First-principles data

r2SCAN run on manganese segregated at the Cu(111)∥W(110) coincidence interface, one solute atom per 1.11 nm², matched at 10:8 surface cells, rotated by 5.3°, W strained by -0.3% and -2.3% (remark: this method missed its lab check; an idealized interface, with no sites tried inside the W; the conductor would break within itself first) finished: change in Griffith work of interfacial separation per solute atom (Rice-Wang, negative if embrittling), solute on the copper fracture surface = 0.01 eV, change in ideal work of separation per area, solute remaining on the Cu surface = 0.00 J/m^2
DD-PBE0 on HSE06 geometries run on monoclinic ZrO2 (P21/c), H_i–H_i pair, charge -1, spin 1/2, about C1 symmetry, nucleus: Zr with 7 O at 2.04 to 2.31 Å, 4.01 Å from the atom with the most spin (remark: hardly checked against measurements for such a metal; this charge is never the stable one; much of the isotropic part may be the PAW potential's error; the isotropic part is numerically unsure by about 3 MHz; the orbital term is left out, and may be large; the isotropic part lacks core polarization) finished: ⁹¹Zr isotropic hyperfine coupling constant = 5.52 MHz
transition-state theory on r2SCAN+rVV10 run on amorphous InGaZnO4 with an areal OH density of 6.9 groups/nm², reaction O-ZnEt* + H2O → O-Zn(OH)* + C2H6 (co-reactant's ligand exchange; following O-H* + ZnEt2 → O-ZnEt* + C2H6; the grafted Zn is bonded to two O of the surface), 1.16 nm² cell (remark: this method missed its lab check on barriers; one patch of a glass that a learned potential made; the barrier may be largely the molecule's release from another site) finished: log10 k_ads→TS (k in s⁻¹) at 400 °C = 3.4
optB88-vdW//rev-vdW-DF2 run on elementary step Ir(CH2CHCH2)2(CH2CHCH)* + * → Ir(CH2CHCH2)2* + CH2CHCH* on Ir(211) (remark: this method puts whole depositions too far uphill) finished: ΔEr (each adsorbed species calculated separately) = -0.75 eV
r2SCAN on r2SCAN+rVV10 geometries run on silanol-terminated SiO2 (α-cristobalite, (101) face) with 4.9 single ≡Si–OH sites per nm², surface O atom (bonded to H and Si, and to Hf of the adsorbate; level with the adsorbate-free surface's top heavy atom) beside the adsorbed product of the step O-H* + Hf(NEt2)4 → O-Hf(NEt2)3* + HNEt2, coverage 0.61 per nm² (remark: the product may have lower forms) finished: initial-state Bader charge of O (no core hole) = -1.52 e, Bader charge of O with the core hole (hole charge included) = -0.94 e
r2SCAN on HSE06 geometries run on diamond cubic Si (Fd-3m), Ge_Si–V_Si pair, charge +1, spin 1/2, about Cs symmetry, nucleus: Si with 4 Si at 2.36 Å, 5.92 Å from the atom with the most spin, mean of 2 alike (remark: sensitive to the k-mesh; the isotropic part lacks core polarization) finished: A_iso(²⁹Si) = -12.5 MHz, anisotropic part b of the silicon-29 hyperfine interaction (where A∥ = a + 2b) = -1.85 MHz
r2SCAN-D4//ωB97X-D3(BJ) run on reaction SiF2(NH3)(g) + e⁻ → SiF2⁻(g) + NH3(g) (remark: not checked against measurements) finished: thermodynamic threshold energy at 0 K = 0.23 eV
LDA run on Ca-doped anatase TiO2 with 1 Ca on the Ti sublattice and 2 H at interstitial sites per 16 f.u., lowest arrangement found, stress-free, space group C2, the ideal anatase cell's axes a ≤ b, single domain at 0 K and fixed strain (remark: the same calculation in r2SCAN+rVV10 missed its lab check) finished: differential permittivity along b averaged over fields from −1 to +1 MV/cm = 43.3, P(1 MV/cm) − P(0) along b = 3.75 μC/cm2, dielectric energy density at an applied field of 1 MV/cm in the b direction = 1.87 J/cm³
r2SCAN + T-matrix and Boltzmann transport run on C (Fd-3m), Ce on C's site, charge +2, no free-carrier scattering (remark: this method missed its lab check on dopants that give free carriers; rough, as it's largely extrapolated to long waves) finished: lattice thermal conductivity κL (300 K, 1e21 defects/cm³) = 87.3 W m-1 K-1
PBEsol run on monoclinic (P21/c) Hf0.5Zr0.5O2 with Sc on 3.12% of the cation sites and P on 3.12% of the cation sites, stress-free, one quasi-random Hf15Zr15ScPO64 cell finished: average clamped static dielectric constant = 19.5, lowest principal static dielectric constant at constant strain = 16.6, middle eigenvalue of the static dielectric tensor at fixed strain = 20.4, maximum principal value of the clamped static dielectric tensor (constant strain) = 21.7
harmonic transition-state theory on RPBE//rev-vdW-DF2 run on the reaction CHNH* → HCN* + H* on Si-terminated PtSi(011) (axes b < a < c) finished: log10 of the forward rate constant in s⁻¹ at 200 °C = 3.4, log10 of the forward rate constant in s⁻¹ at 300 °C = 5.3, log10 of the forward rate constant in s⁻¹ at 400 °C = 6.7, log₁₀(k_−1/s⁻¹), reverse step, per site with θ = 1 for each reacting adsorbate, T = 300 °C = 2.2
r2SCAN on r2SCAN+rVV10 geometries run on free-standing HfO2 slab (parent phase: monoclinic P21/c, orientation: (-111), cation layers: 2), with 4 H2O taken up on each face per 44 Å² cell (remark: the same calculation in r2SCAN+rVV10 missed its lab check) finished: surface energy γ (mean of both faces, relative to the crystal and free H2O at 0 K) = -0.42 J/m^2, E_ads per H2O on the clean slab (negative if exothermic) = -1.122 eV
harmonic transition-state theory on RPBE//rev-vdW-DF2 run on N-N bond scission in adsorbed N2 to give 2 N* on W(110) finished: log10 of the forward rate constant in s⁻¹ at 200 °C = 9.8, log10 of the forward rate constant in s⁻¹ at 300 °C = 10.4, log10 of the forward rate constant in s⁻¹ at 400 °C = 10.9, log₁₀(k_−1/s⁻¹), reverse step, per site with θ = 1 for each reacting adsorbate, T = 300 °C = -8.3, log10 of the reaction probability per gas-surface collision at 300 °C = 0.0
harmonic transition-state theory on r2SCAN+rVV10//rev-vdW-DF2 run on O–Si bond cleavage in adsorbed SiO, leaving O* and Si*, on Al3Sc(111) with mixed Al/Sc termination (remark: the same calculation in rev-vdW-DF2 missed its lab check on barriers) finished: log10 of the forward rate constant in s⁻¹ at 200 °C = 10.7, log10 of the forward rate constant in s⁻¹ at 300 °C = 11.0, log10 of the forward rate constant in s⁻¹ at 400 °C = 11.2, log₁₀(k_−1/s⁻¹), reverse step, per site with θ = 1 for each reacting adsorbate, T = 300 °C = -1.7, log10 of the reaction probability per gas-surface collision at 300 °C = 0.0
r2SCAN + T-matrix and Boltzmann transport run on 2H-AlN, Se_N, charge -1, no free-carrier scattering, 1e20 defects/cm³ (remark: this method missed its lab check on dopants that give free carriers) finished: mode-averaged phonon scattering rate at 2 THz due solely to defect-induced mass disorder = 0.79 ns⁻¹, mode-averaged phonon scattering rate at 3 THz due solely to defect-induced mass disorder = 5.5 ns⁻¹, mode-averaged phonon scattering rate at 4 THz due solely to defect-induced mass disorder = 29 ns⁻¹, mode-averaged phonon scattering rate at 6 THz due solely to defect-induced mass disorder = 200 ns⁻¹, mode-averaged phonon scattering rate at 8 THz due solely to defect-induced mass disorder = 60 ns⁻¹, mode-averaged phonon scattering rate at 12 THz due solely to defect-induced mass disorder = 88 ns⁻¹
r2SCAN+rVV10 run on a-SiC:H with 42 at.% H (modeled as Si40C44H60), reaction Si-CH3 + HF → Si-F + CH4 of one molecule with one Si-CH3 bond, at one 1.89 Å bond picked for a low product, with the attacked Si bonded to 4 C, and the leaving C to 3 H and 1 Si at angles of 104°, 109° and 122° to the bond (remark: this method missed its lab check on reaction energies; the glass is a bond-switching model) finished: Gibbs energy of reaction ΔrG (25 °C, by-product as a free gas, all partial pressures 1 bar) = -1.84 eV, Gibbs energy of reaction ΔrG (400 °C, by-product as a free gas, all partial pressures 1 bar) = -1.82 eV, Gibbs energy of reaction ΔrG (900 °C, by-product as a free gas, all partial pressures 1 bar) = -1.76 eV
rev-vdW-DF2 run on Cu(acac)2 adsorbed on Al-terminated θ-CuAl2(001) precovered with 2.7 C2H5 per nm², 1.83 nm² cell, acac: acetylacetonate (remark: the surface itself rearranges; a bond is so stretched that an adsorbate may be little more than its pieces; it may split as it lands) finished: q_ads (Bader) = -3.46 e, ΔΦ_ads = -0.63 eV, highest harmonic vibrational frequency of the adsorbate = 3100 cm⁻¹
HSE06 ΔSCF on r2SCAN+rVV10 geometries run on α-Al2O3 (0001) (hydroxylated, bridging OH: 15.3 nm⁻²), surface O atom (bonded to H and 2 Al, and to Si of the adsorbate; donating 2 H bonds to O; 0.1 Å above the adsorbate-free surface's top heavy atom) beside intact adsorbed SiH2, coverage 0.73 per nm² (remark: its lab check passed, but had no case like this) finished: O 1s XPS binding energy referred to the vacuum level of the surface before adsorption and calibrated to a single measured peak = 536.56 eV, XPS chemical shift of O 1s from the substrate component = 2.40 eV
ωB97X-D3(BJ) run on gaseous Co(O)H⁻, quartet, anion of: hydridooxocobalt finished: Co–O distance = 1.674 Å, Co–H distance = 1.647 Å, angle between the Co–H and Co–O bonds = 180 °
r2SCAN run on interstitial In in a-Si:H with 10 at.% H, charge +2, mean over cells' lowest sites (remark: this method missed its lab check; a learned potential made the glass; charge or spin leaves the guest in some cells) finished: distance between In and the closest atom = 2.79 Å
CCSD(T)//ωB97X-D3(BJ) run on gas-phase ion-pair formation e⁻ + nPrCOOH → CH3CH2CHC(O)OH⁺ (rearranged) + H⁻ + e⁻, parent molecule: butyric acid (remark: not checked against measurements) finished: thermodynamic threshold energy at 0 K = 9.98 eV
r2SCAN run on a-In–Ga–Zn–O with cation ratio In:Ga:Zn = 1:3:2, O atom (bonded to 3 Ga; 2.75 Å from the defect) at an O vacancy holding two H (charge +2; as one H on metal and a hydroxyl; the missing O was bonded to 2 Ga and 1 Zn; nearest metals Ga at 1.7 Å, Zn at 1.9 Å, Ga at 2.5 Å, Ga at 3.1 Å and In at 3.5 Å) (remark: not checked against measurements; a learned potential made the glass; without the cell's charged background, about 0.2 eV higher per unit of positive charge; with the core hole its sign may differ) finished: initial-state oxygen 1s core-electron binding energy minus its mean value in the film without defects = 0.14 eV, O 1s binding energy shift without final-state effects, relative to the same atom in the absence of the defect = -0.21 eV
RPBE ΔSCF on r2SCAN+rVV10 geometries run on clean CoSi2(111) surface with Si–Co–Si trilayer termination, surface Co atom (bonded to 7 Si, and to C of the adsorbate; 0.6 Å below the adsorbate-free surface's top heavy atom) beside intact adsorbed COS, coverage 0.91 per nm² (remark: its lab check passed, but had no case like this; at best metastable, as a reacted form is lower) finished: XPS chemical shift of Co 2p3/2 from the substrate component = 0.32 eV
harmonic transition-state theory on rev-vdW-DF2 run on SiClCH3* → SiCH3* + Cl* step on the Si-terminated RhSi(011) slab (MnP prototype, axes b < a < c) (remark: this method missed its lab check on barriers) finished: log10 of the forward rate constant in s⁻¹ at 200 °C = 10.4, log10 of the forward rate constant in s⁻¹ at 300 °C = 10.8, log10 of the forward rate constant in s⁻¹ at 400 °C = 11.1, log₁₀(k_−1/s⁻¹), reverse step, per site with θ = 1 for each reacting adsorbate, T = 300 °C = 10.1
optB88-vdW//r2SCAN+rVV10 run on clean (100)-oriented TiN surface, reaction Mo(NMe2)4 → Mo(NMe2)3* + NMe2* (Mo(NMe2)4 = tetrakis(dimethylamido)molybdenum), 1.16 nm² cell (remark: r2SCAN+rVV10 missed its lab check on barriers; a higher saddle may lie on the way; a structure isn't fully relaxed; crowded by its periodic images; the path was followed in a higher electronic state) finished: ΔE‡ (from the adsorbed state) = 0.69 eV, ETS relative to the separated reactants = -2.14 eV
B3LYP-D4/C-PCM with 12 explicit outer waters run on aqueous-phase [Fe(OH)(H2O)5]+, octahedral, quintet finished: average iron–hydroxide bond distance = 2.022 Å, average Fe–OH₂ bond length = 2.217 Å, mean number of hydrogen bonds accepted from the solute by outer-shell water molecules = 10.7, average number of hydrogen bonds accepted from outer-sphere water molecules = 4.7
LAK on r2SCAN geometries run on Si3Ge (P-4m2) with a substitutional Bi concentration of 2.5×10²⁰/cm³ (0.694% of Si lattice sites), ordered alloy, periodic array of neutral dopants, site beside 2 Si and 2 Ge, at the undoped r2SCAN lattice, site symmetry mm2, no spin-orbit coupling (remark: the same calculation in HSE06 missed its lab check; another form is close in energy, and other methods may prefer it) finished: calculated host band gap change from the same number of free electrons alone (jellium countercharge, no dopant atoms) = 0.002 eV
HSE06 ΔSCF run on amorphous SiO2 capped with amorphous Al2O3, O atom (bonded to 1 H at 0.97 Å, 1 Si at 1.74 Å and 1 Al at 1.82 Å; bonded to the added H; 1.2 Å into the amorphous SiO2 from the interface) at interstitial H (charge +1; 1.9 Å into the amorphous SiO2 from the interface) in a stack (remark: atoms' shifts narrowly missed their lab check; one small model of the interface) finished: EB(O 1s, with defect) − EB(O 1s, same atom without defect) = 4.12 eV
HSE06 (relaxed in HSE06) run on interstitial H in non-crystalline Ga-Zn oxide of metal ratio Ga:Zn = 1:2 (remark: a learned potential made the glass; not checked against measurements; in r2SCAN it would probably ionise first at some sites) finished: standard deviation of the easiest single hop's barrier height over sites, for H hopping from metal to metal in charge state -1 = 0.33 eV
B2GP-PLYP-D3(BJ)//ωB97X-D3(BJ) run on gas-phase dissociation La(iPrCp)2 → La(iPrCp) + iPrCp (remark: not checked against measurements; a ground state's spin is unsure) finished: dissociation energy at 0 K = 4.46 eV
harmonic transition-state theory on rev-vdW-DF2 run on reaction HCl* + O* → OH* + Cl* on Ni/Si-terminated NiSi(010) (axes b < a < c) (remark: this method missed its lab check on barriers) finished: common logarithm of the rate constant of the forward reaction in s⁻¹ per site, at 200 °C and unit coverages = 11.9, common logarithm of the rate constant of the forward reaction in s⁻¹ per site, at 300 °C and unit coverages = 11.8, common logarithm of the rate constant of the forward reaction in s⁻¹ per site, at 400 °C and unit coverages = 11.7, log₁₀(k_−1/s⁻¹), reverse step, per site with θ = 1 for each reacting adsorbate, T = 300 °C = 3.9
r2SCAN-D4//ωB97X-D3(BJ) run on gas-phase protolysis MoO2Cl2 + HN(CH3)2 → MoO2(N(CH3)2)Cl + HCl (remark: the same calculation in ωB97M-V missed its lab check on transition metals' reaction enthalpies) finished: 298 K reaction enthalpy = 9.7 kJ/mol